DFT results

- GeSiO4 (space group P2/c), +2% isotropic strain within the (001) plane: PET-OMAD-S (machine-learned potential) strain energy E_s 10.27 meV per atom, mean in-plane normal stress in the tension-positive convention 9.344 GPa